First-principles data

When a neutral V(Sc) center (3-fold site) in InSc6S4 in No. 11 (44-atom supercell, referenced to the pure elements) is calculated with LDA (remark: doubtful: it includes the strain energy of another functional's geometry), the defect formation enthalpy ΔHf is 2.3 eV. We ran MACE-MPA-0 (machine-learned potential) on a neutral Cu(i) center in Ga3InAs3Sb in No. 38 (32-atom supercell, referenced to the pure elements) and found that its defect formation enthalpy ΔHf is 1.3 eV. When a neutral Ag(Cu) center in Al2CuAg2 in No. 160 (35-atom supercell, referenced to the pure elements) is calculated with HSE06 (remark: doubtful: it includes the strain energy of another functional's geometry), the defect formation enthalpy ΔHf is 0.1 eV. We ran r²SCAN+D3(BJ)-ATM+SOC on a neutral Si vacancy (5-fold site) in Ca2Pt7GaSi3 in I-4m2 (26-atom cell, from the pure elements) (remark: doubtful: it includes the strain energy of another functional's geometry) and found that its defect formation enthalpy ΔHf is 3.3 eV.